Calculations on the dissociation of adsorbed CH₃O to adsorbed HCHO and H on Sc/Si-terminated ScSi(010) (unit cell with c < a < b) with RPBE//rev-vdW-DF2 (remark: not checked against measurements) yield a reaction energy for separately adsorbed reactants and products of 0.56 eV.
With LAK on r2SCAN geometries, we obtain for a Zn atom (bonded to 4 O; 3.57 Å from the defect) at an O vacancy (charge 0; the missing O was bonded to 3 In and 1 Ga; nearest metals In at 2.0 Å, Ga at 2.0 Å, In at 2.2 Å, In at 2.5 Å and Zn at 3.5 Å) in underdense amorphous InGaZnO₄ of density 4.75 g/cm³ (remark: such values missed their lab check; a learned potential made the glass; the sign means little, as η is near 1) a C_Q(⁶⁷Zn) of 20.5 MHz.
With ωB97M-V//ωB97X-D3(BJ), we obtain for the gas-phase dissociation SnMeCl2 → SnMeCl + Cl (remark: not checked against measurements) a bond cleavage energy at 0 K of 2.51 eV.
With HSE06 on r2SCAN geometries, we obtain for a Ga atom (bonded to 5 O; 3.19 Å from the defect) at interstitial H (charge -1; as H on metal; nearest metals Ga at 1.6 Å, Ga at 2.8 Å, Ga at 2.9 Å, Ga at 3.0 Å and Ga at 3.2 Å) in amorphous Ga₂O₃ (remark: such values missed their lab check; a learned potential made the glass; usually not the lowest form at this charge) a C_Q(⁷¹Ga) of -11.7 MHz.
Calculations on the aqueous oxidation of the Si-Si bond of SiH(SiH3)(OH)-SiH3 (a cluster model of silicon) by peracetic acid (3 further explicit waters, etchant at 1 mol/L, multistep oxidation) with r2SCAN-D4/SMD//B3LYP-D4 (remark: this method missed its lab check) yield a Gibbs free energy of activation ΔG‡ at 25 °C for the greatest climb from the reactants or any previously reached minimum of 60.0 kJ/mol and a log10 of the Eyring rate constant per bond (s⁻¹) at 25 °C and 1 M etchant of 2.3.
With HSE06 ΔSCF on r2SCAN geometries, we obtain for an O atom (neighbours Zn at 1.93 Å (which has 4 O), Zn at 1.97 Å (4 O), Zn at 1.98 Å (3 O), Zn at 2.01 Å (3 O); 1.94 Å from the defect) at an O vacancy holding one H (charge -1; as H on metal; the missing O was bonded to 1 Ga and 3 Zn; nearest metals Zn at 1.4 Å, Zn at 1.4 Å, Zn at 1.6 Å, Zn at 3.4 Å and Zn at 3.4 Å) in amorphous In-Ga-Zn oxide (In:Ga:Zn = 1:3:6) (remark: not checked against measurements; a learned potential made the glass; metals trap two of the electrons, and in HSE06 such forms are almost never as stable as charge +1; without the cell's charged background, about 0.2 eV higher per unit of positive charge) a ΔBE(O 1s) relative to the O mean in the defect-free film of -1.17 eV.
With HSE06 ΔSCF on r2SCAN+rVV10 geometries, we obtain for a surface N atom (bonded to 2 H and Si, and to Mo of the adsorbate; 0.1 Å above the adsorbate-free surface's top heavy atom; one of 2 alike) beside reacted MoO2Cl2 (split into Cl2MoO (on N) and O (on Si)) on silicon (100) surface (2×1) whose dimers each carry one hydrogen atom and one NH₂ group, with all the groups on the same side of the row (adsorbate coverage of 0.85 per nm²) (remark: its lab check passed, but had no case like this; other products may be lower) a binding energy E_b of the nitrogen 1s level with respect to the vacuum level of the surface without adsorbates (calibrated to one measured line) of 403.03 eV.
Calculations on the gas-phase reaction HfCp2Cl2 + SiH(OSiH3)3 → Hf(Si(OSiH3)3)CpCl2 + CpH (second reactant: a molecular model of a hydride; surface modeled: silica) with r2SCAN-D4//ωB97X-D3(BJ) (remark: not checked against measurements) yield a ΔH_rxn at 298 K of 174.7 kJ/mol.
Calculations on Ge-substituted HfO₂ (monoclinic, P21/c) with a Ge cation fraction of 25% (zero stress, one Hf₂₄Ge₈O₆₄ special quasirandom structure (SQS)) with r2SCAN+rVV10 (remark: the monoclinic phase is strongly distorted) yield a mean static dielectric constant at fixed strain of 20.8, a lowest principal static dielectric constant at constant strain of 15.2, a middle eigenvalue of the static dielectric tensor at fixed strain of 19.8 and a largest principal static dielectric constant at fixed strain of 27.4.
With hybrid DFT (HSE06), we obtain for substitutional Pd on the Si site in beta-Si₃N₄ (remark: less sure for a partly filled d or f shell; the host's gap may be too narrow) a transition level ε(+/0) measured from the VBM of 0.38 eV, a transition level ε(+/0) measured down from the CBM of 5.39 eV, a transition level ε(0/−) measured from the VBM of 1.43 eV, a transition level ε(0/−) measured down from the CBM of 4.34 eV, a transition level ε(−/2−) measured from the VBM of 2.66 eV and a transition level ε(−/2−) measured down from the CBM of 3.10 eV.
With DFT (r2SCAN), we obtain for InP (F-43m) with Be on 3.7% of the In sites (7.3×10²⁰ cm⁻³) (periodic array of neutral dopants, at the undoped r2SCAN+rVV10 lattice) (remark: the same calculation in HSE06 missed its lab check) a spin-orbit correction to the optical mass of the rigid-band host at equal hole concentration of 7 %.
Calculations on the splitting of surface-bound MoOCl₄ into adsorbed MoOCl₃ and one chlorine adatom on the silicon-terminated (112) face of tetragonal MoSi₂ precovered with 12.1 oxygen atoms per square nanometer (supercell area of 1.24 nm²) with harmonic transition-state theory on rev-vdW-DF2 (remark: this method missed its lab check on clean surfaces' barriers; the layer has a lower arrangement that the search missed; the surface itself rearranges; may include a further rebuilding of the surface; any barrier to entering the layer is left out) yield a log10 of the reactive sticking coefficient at 300 °C, neglecting site blocking by the layer of 0.0.
Calculations on the aqueous reaction H2O + H4O6Si4 (SMILES O1[SiH]2O[SiH]3O[SiH]1O[SiH](O2)O3) → H6O7Si4 (SMILES O[SiH]1O[SiH]2O[SiH](O)O[SiH](O1)O2) (undissociated molecules at 1 mol/L in pure water, no explicit solvent) with ωB97M-V/SMD//B3LYP-D4 (remark: checked against only a few measurements) yield a Gibbs free energy of reaction at 25 °C of -52.2 kJ/mol and an electronic energy change of the reaction of -73.0 kJ/mol.
With DFT (r2SCAN), we obtain for the Σ21 (4-21)[11-2] symmetric tilt grain boundary in CsCl-type RhAl (remark: not checked against measurements) a grain boundary formation energy of 1.694 J m⁻² and an area-normalized excess volume of 0.46 Å.
With scalar-relativistic PBE0, we obtain for an isolated neutral K–Tl atom pair (pair energy minus the sum of the isolated-atom energies, lowest state found) (remark: not checked against measurements; lacks spin-orbit coupling, which matters here) an interaction energy ΔE_int at 2.8 Å of -0.013 eV and an interaction energy ΔE_int at 3 Å of -0.307 eV.
Calculations on an H atom (of a hydroxyl; nearest O at 0.991 and 1.62 Å; its O has Zn at 1.93 Å (which has 4 O), Ga at 1.99 Å (5 O)) at interstitial H (charge -1; as a hydroxyl; nearest metals Zn at 2.3 Å, Zn at 2.3 Å, Ga at 2.5 Å, Ga at 2.8 Å and In at 3.0 Å) in non-crystalline In–Ga–Zn oxide with [In]:[Ga]:[Zn] = 1:1:2 with HSE06 on r2SCAN geometries (remark: such values missed their lab check, which had only other elements; a learned potential made the glass; metals trap two of the electrons, and in HSE06 such forms are almost never as stable as charge +1) yield a ²H quadrupole coupling constant C_Q of 0.208 MHz and an electric-field-gradient (EFG) asymmetry η of 0.05.
With r2SCAN-D4/SMD//B3LYP-D4, we obtain for the breaking of the germanium-germanium bond in GeH(GeH₃)(OH)-GeH₃ (a molecular model of germanium) by the OH⁻ ion in water (explicit solvation by 3 further H2O, 1 mol dm⁻³ etchant, by an associative mechanism) (remark: this method missed its lab check) a Gibbs energy ΔG of the post-reactive complex relative to the reactants at infinite separation (25 °C) of 12.6 kJ/mol.
Calculations on orthorhombic Sc₃Cu₄Ge₄ [No. 71] (r²SCAN geometry, a < b < c setting) with PBEsol + Boltzmann transport with a constant mean free path (remark: the same calculation in r2SCAN missed its lab check; so anisotropic that a polycrystal's value can lie far from the mean) yield a 1/(e·abs(mean R_H)) at 295 K of 0.740 ×10²² cm⁻³ and a Hall mobility at 295 K normalized to a 1 nm mean free path of 2.92 cm² V⁻¹ s⁻¹.
With rev-vdW-DF2, we obtain for the reaction Al(acac)(CH3)2* → Al(acac)(CH3)* + CH3* on Al-terminated θ-CuAl2(001) (acac: acetylacetonate) (remark: this method missed its lab check) a barrier height from the adsorbed reactant to the transition state of 0.46 eV and a saddle-point energy with respect to the gaseous reactant of -1.49 eV.
With rev-vdW-DF2, we obtain for Mo(CO)₆ on O-precovered Ir(111) (quarter monolayer, fcc hollows, 2×2 periodicity) (undissociated, 0.98 molecules/nm²) (remark: partly dissociated, with a bond stretched by over 18%; at best metastable, as a reacted form is lower in r2SCAN+rVV10; a bond of the surface opens) a d_min(C_ads-Ir_surf) of 1.81 Å.
With harmonic transition-state theory on rev-vdW-DF2, we obtain for the step in which adsorbed CH₃OH and adsorbed O react to give adsorbed CH₃O and adsorbed OH on Mo(110) (remark: this method missed its lab check on barriers) a log10 k_b (s⁻¹ per site, unit coverages) at 300 °C of 8.3.
With r2SCAN+rVV10, we obtain for the reaction Zr(acac)* + Hacac(g) → Zr(acac)2* + H* (on O) at a top Zr atom (originally bonded to 6 O) on adsorbate-free m-ZrO₂(-111) (1.33 nm² supercell) (remark: not checked against measurements; a state may be metastable; crowded by its periodic images) a ΔE_rxn for the ligand-uptake step of -2.16 eV.
Calculations on the aqueous cleavage of the In-O bond of In(OH)2(H2O)-OZn(OH)(H2O)2 (a cluster model of an oxide of In, Ga, Zn or Sn, such as IGZO or ITO) by HF with H3O⁺ (3 further explicit waters, etchant at 1 mol/L, its parts already together, a path on which the metal first binds the new group) with PBE0-D3(BJ)/SMD//B3LYP-D4 (remark: this method missed its lab check; the change with temperature is unreliable; the metal has fewer neighbors than in many solids, so may react far more easily than its film; the metal may hold too few waters; ωB97M-V's barriers on metals are below measured ones; forms with a further bridge, which can be much lower, were left out) yield a log10 of the Eyring rate constant per bond (s⁻¹) at 80 °C and 1 M preassociated etchant of 7.0.
Calculations on layered hexagonal (held flat) Al0.83Sc0.17N with La on 16.7% of the cation sites (stress-free, one quasi-random Al32Sc8La8N48 cell) with DFT (PBEsol) (remark: not checked against measurements) yield a relative energy with respect to the wurtzite phase of 173.2 meV per formula unit.
With r2SCAN+rVV10, we obtain for the reaction La-O-H* + HfCl4 → La-O-HfCl3* + HCl (next cycle's ligand exchange; following O-H* + LaCp3 → O-La(C5H5)2* + CpH and then O-La(C5H5)2* + H2O → O-La(C5H5)(OH)* + CpH and then O-La(C5H5)(OH)* + H2O → O-La(OH)2* + CpH; the grafted La is bonded to two O and two OH of the surface) on α-cristobalite SiO₂(101) with single silanols (one OH per surface Si) at 4.9 per nm² (1.63 nm² supercell) (remark: not checked against measurements; the reference surface relaxed to a lower form) a reactant adsorption energy (negative if bound) of -2.66 eV and a ΔE_rxn from the separated reactants to the separated products, at the most favourable site found of -0.71 eV.
Calculations on single Sn atom on freestanding 1T-ZrS₂ monolayer with two S vacancies at nearest sites on opposite faces with HSE06+rVV10 on r2SCAN+rVV10 geometries (remark: the same calculation in r2SCAN+rVV10 missed its lab check; the empty opening is metastable) yield an E_bind at the most favourable binding site, free-atom reference, positive when bound of 2.93 eV and an energy of the most strongly bound site measured from the adatom state on the pristine sheet of -0.60 eV.
With RPBE//rev-vdW-DF2, we obtain for the reaction HCOOH* + O* → HCOO* + OH* on Ru(10-11) (remark: not checked against measurements) a reaction energy for separately adsorbed reactants and products of -0.72 eV.
With harmonic transition-state theory on optB88-vdW//rev-vdW-DF2, we obtain for the reaction HfBr* → Hf* + Br* on Si-terminated HfSi(210) (axes b < c < a) (remark: the same calculation in rev-vdW-DF2 missed its lab check on barriers) a decadic logarithm of the forward rate coefficient in s⁻¹ at 200 °C of 2.0, a decadic logarithm of the forward rate coefficient in s⁻¹ at 300 °C of 3.8, a decadic logarithm of the forward rate coefficient in s⁻¹ at 400 °C of 5.1 and a log10 k_b (s⁻¹ per site, unit coverages) at 300 °C of 11.8.
Calculations on substitutional Cr on the Si site in 4H-SiC [No. 186] (4H polytype, charge 0, spin 1, on the quasi-cubic site of Si, about C3v symmetry, nucleus: Cr with 4 C at 1.94 to 1.97 Å, part of the defect and with the most spin) with DD-PBE0 on HSE06 geometries (remark: not checked against measurements) yield a C_Q(⁵³Cr) of -2.98 MHz.
Calculations on the combined attack of HF and H₃O⁺ on a ScF₂(H₂O)-OSc(OH)₂(H₂O) cluster representing Sc₂O₃ with Sc–O bond rupture in aqueous medium (3 additional explicit water molecules, 1 M preassociated etchant, incoming ligand binds to the metal first) with r2SCAN-D4/SMD//B3LYP-D4 (remark: this method missed its lab check; includes the metal's uptake of water; the metal may hold too few waters; forms with a further bridge, which can be much lower, were left out) yield a relative Gibbs energy of the pre-reactive complex (25 °C, separated reactants as zero) of -138.1 kJ/mol, a Gibbs energy of activation Δ‡G for TS1 measured from the isolated reactants (formation of the Sc-F bond, 25 °C) of -129.0 kJ/mol, a relative free energy of the pre-cleavage intermediate carrying a new non-aqua ligand on the metal (25 °C, sum of isolated reactants set to zero) of -182.2 kJ/mol, a free energy of the second transition state (Sc–O bond breaking) relative to the isolated reactants at 25 °C of -138.5 kJ/mol and a Gibbs energy ΔG of the post-reactive complex relative to the reactants at infinite separation (25 °C) of -158.9 kJ/mol.
Calculations on oxygen vacancy in amorphous In–Ga–Zn–O (In:Ga:Zn = 2:3:1) (realization no. 6 of the 174-atom cell) with HSE06 (relaxed in HSE06) + transition-state theory with r2SCAN prefactors (remark: a learned potential made the glass; not checked against measurements; a lower path may be missing) yield a diffusion activation energy of the defect (charge state +2, 100–400 °C) of 1.73 eV and a log10 of the frequency factor D_0 for diffusion in cm²/s, charge +2, 100–400 °C of -1.4.
With r2SCAN+rVV10, we obtain for the reaction nPrCOOH → C4H7O2* + H* (by C-H scission; nPrCOOH = butanoic acid) on bare copper(111) (surface cell area 0.88 nm²) (remark: not checked against measurements) a reaction energy before product desorption, relative to the separated reactants, with the surface annealed of -0.32 eV.